DFT results

We ran DFT-PBEsol on NbMoCu2Al4 (C2, monoclinic) (remark: doubtful: it relaxed to a cell whose proportions differ from the given one's by over 8%) and found that its density of states within about 0.4 eV of the Fermi level is 0.620 states/eV per atom and its energy relative to the P-4m2 order is -4.387 meV/atom. We ran DD-RSH-CAM on C3H6NSb (C2/c) (at 2 GPa) and found that its theoretical band gap is 5.32 eV. We ran DFT-r2SCAN on BaSr2Hg4 (Immm, orthorhombic) (under biaxial strain of -3% in the (001) plane) and found that its lattice constant a is 4.183 Å, its lattice constant b is 4.880 Å, its lattice constant c is 21.99 Å, its density is 8.250 g/cm³, its mean distance to the nearest neighbour is 3.177 Å and its shortest distance from Ba to its first shell of neighbours is 3.547 Å. When Sn3Te2Se (R32, rhombohedral) is calculated with PET-OMat-S (machine-learned potential), the energy of formation is -0.22 eV/atom.